Calculations on Ti2Nb2Ru in I4/mmm with DFT (LDA) (remark: doubtful: it includes the strain energy of another functional's geometry) yield a formation energy of -0.28 eV per atom. Calculations on CrMoCo$_{8}$ in P4/m with DFT-PBEsol (remark: doubtful) yield a formation energy of 0.04 eV per atom. With RPA@r²SCAN, we obtain for PtB in P63/mmc a formation energy of 0.14 eV per atom. Calculations on CaRuO$_{3}$ in Cmcm with DFT (LDA) (remark: doubtful: it includes the strain energy of another functional's geometry) yield a formation energy of -2.18 eV per atom. Calculations on LaPdAs in I41md with DFT-HSE06 yield a formation energy of -1.46 eV per atom. Calculations on Cs$_{2}$RbSbF$_{6}$ in Fm$\bar{3}$m with DFT (LDA) yield a formation energy of -2.96 eV per atom. Calculations on ordered InAs$_{0.25}$P$_{0.25}$Sb$_{0.5}$ in I$\bar{4}$ with DFT-PBEsol yield a formation energy of -0.12 eV per atom. With DFT-r2SCAN, we obtain for Rb$_{2}$AuCl in R$\bar{3}$m a formation energy of -1.23 eV per atom. Calculations on ZnGaAlO4 in I-4 with DFT-r2SCAN yield a formation energy of -2.31 eV per atom. With DFT-PBEsol, we obtain for SrCaPt2Mg in Imm2 a formation energy of -0.78 eV per atom. Calculations on TaRuAl in Imma with rev-vdW-DF2 (remark: doubtful: it includes the strain energy of another functional's geometry) yield a formation energy of -0.34 eV per atom. Calculations on ordered BaHf$_{0.5}$Zr$_{0.5}$N$_{2}$ in I$\bar{4}$ with DFT-PBEsol yield a formation energy of -1.34 eV per atom. With DFT-r2SCAN, we obtain for CsO4Br in I41/amd a formation energy of -0.47 eV per atom. Calculations on Zr6Zn2P in P-62m with AM05 yield a formation energy of -0.51 eV per atom. With mBEEF, we obtain for Ba2HfSe4 in I4/mmm a formation energy of -1.92 eV per atom. With r²SCAN+rVV10, we obtain for WRu$_{3}$Co$_{2}$ in P$\bar{6}$m2 a formation energy of 0.22 eV per atom. With DFT-r2SCAN, we obtain for ordered Ti$_{2}$P$_{0.5}$As$_{0.5}$Bi in P2/m a formation energy of -0.69 eV per atom. With DFT-r2SCAN, we obtain for ordered In$_{0.5}$Ga$_{0.125}$Al$_{0.375}$P in P$\bar{4}$m2 a formation energy of -0.52 eV per atom. Calculations on Sc$_{2}$TiS$_{4}$ in Cmmm with rVV10 yield a formation energy of -1.88 eV per atom. With DFT-PBEsol, we obtain for Pb4Sb2O in I4/mmm a formation energy of -0.23 eV per atom. Calculations on Mg2AuAg in I-4m2 with DFT-HSE06 (remark: doubtful: it includes the strain energy of another functional's geometry) yield a formation energy of -0.39 eV per atom. Calculations on ordered Cd$_{0.5}$Hg$_{0.5}$S in Pmc2$_{1}$ with r²SCAN+D3(BJ)-ATM yield a formation energy of -0.55 eV per atom. Calculations on KCaSb in P4/nmm with DFT-r2SCAN yield a formation energy of -0.98 eV per atom. With AM05, we obtain for Mg$_{3}$Pt$_{2}$AuGa$_{3}$ in P$\bar{6}$2m a formation energy of -0.57 eV per atom. With MACE-MPA-0 (machine-learned potential), we obtain for Ba$_{2}$Sb$_{2}$O$_{2}$Te$_{3}$ in C2/m a formation energy of -1.45 eV per atom. With DFT-HSE06, we obtain for ordered Ba$_{0.5}$Ca$_{0.5}$NiSi in P4mm a formation energy of -0.49 eV per atom. With DFT-HSE06, we obtain for ScHfCo$_{4}$ in F$\bar{4}$3m (remark: doubtful: it includes the strain energy of another functional's geometry) a formation energy of 0.23 eV per atom. With MACE-MPA-0 (machine-learned potential), we obtain for Mn5Ir in C2/m (remark: not the ground state) a formation energy of -0.10 eV per atom. With DFT-r2SCAN, we obtain for TiPtAl in P6$_{3}$/mmc a formation energy of -0.99 eV per atom. With DFT-r2SCAN, we obtain for ZrAgSn in P6$_{3}$mc a formation energy of -0.31 eV per atom. Calculations on La3YS6 in P3m1 with DFT-HSE06 yield a formation energy of -2.34 eV per atom. With rev-vdW-DF2, we obtain for Sc$_{3}$Ru$_{2}$Pt in Cmmm (remark: doubtful: it includes the strain energy of another functional's geometry) a formation energy of -0.84 eV per atom.